Computed values

## a regular Si-Si bond with added 2 H near the interface of SiO2 on Si0.5Ge0.5(001) strained to Si, 1.6 Å into the Si0.5Ge0.5 from interface 1
DFT-r2SCAN results
remark: one site in one model; one charge is only metastable; the passivant doesn't stay bonded at the defect; the defect moves or rebonds away from this site; includes a wider rearrangement of the stack; its rebonding leaves an atom further out short of a bond; its depth differs with its charge; the same calculation in HSE06 missed its lab check
+1/0 CTL relative to the Si₀.₅Ge₀.₅ VBM: -2.14 eV